We ran r2SCAN+U on Cd2FeIrO6 (space group P21/c) and found that its formation energy per atom is -1.26 eV/atom.